[r2SCAN+SOC] AcI2Br (Cmcm): SOC-corrected r2SCAN band gap = 2.96 eV
[r²SCAN] Mo2AgAcO8 (P-3m1): formation energy relative to the convex hull = 80 meV atom⁻¹, cohesive energy of the solid = 5.62 eV atom⁻¹, ρ = 4.88 g/cm³, SOC-corrected formation energy = -2.253 eV atom⁻¹
[r²SCAN] Pd25Ge9 (P-3): rigidity modulus = 36.5 GPa, elastic modulus = 102 GPa, Poisson's ratio σ = 0.40, ρ = 10.9 g/cm³, inverse volume compressibility = 170 GPa, universal anisotropy index A^U = 0.11
[r2SCAN+rVV10] PbAg2F6 (P-1): electric field gradient (EFG) V_zz at silver nuclei = -10.5 ×10²¹ V/m², EFG asymmetry parameter η at the Ag site = 0.52, electric field gradient (EFG) V_zz at lead nuclei = -21.9 ×10²¹ V/m², EFG asymmetry parameter η at the Pb site = 0.46
[HSE06] GaFrO2 (Ima2): calculated smallest direct band-gap energy E_g,dir = 4.51 eV, bandgap calculated with spin–orbit coupling (SOC) = 4.46 eV, calculated minimum direct band gap with spin-orbit coupling = 4.46 eV
[r²SCAN] Pt3Nd (Pm-3m): E_f = -0.9 eV atom⁻¹
[r²SCAN] Nd3Cu4Ge4 (Immm): reflectivity at 450 nm = 48 %, reflectivity at 550 nm = 46 %, reflectivity at 633 nm = 45 %, reflectivity at 650 nm = 47 %
[r2SCAN+rVV10] C15H14Br2O4 (P-1): electron effective mass along the b axis = 6.0 m_0